{"formula": "stannite CuZn2InS4(110) surface", "case": "S termination above 2 Zn, from the bulk band edges", "xc": "HSE", "valence band maximum below the vacuum level [eV]": 6.23}
{"formula": "ZnSiAsP", "sg": "Cc", "case": "interstitial H", "xc": "HSE", "ε(-1/+1) − E_v [eV]": 1.07, "E_c − ε(-1/+1) [eV]": 0.74}